DFT results

- CaSb(11-20) surface [R3m, #160], 9.7 Å slab: HISS (remark: doubtful: it includes the strain energy of another functional's geometry) specific surface energy 0.74 J/m^2
- Hf3N4(11-20) surface [R-3m, #166], 8.5 Å slab: HSE06 hybrid DFT specific surface energy 2.33 J/m^2
- YGa3Al2(10-10) surface [P-3m1, #164], 3.9 Å slab: MS0 work function 4.32 eV
- BaAuBiSe3(001) surface [P21/m, #11], 9.1 Å slab: HSE06 hybrid DFT IP 5.61 eV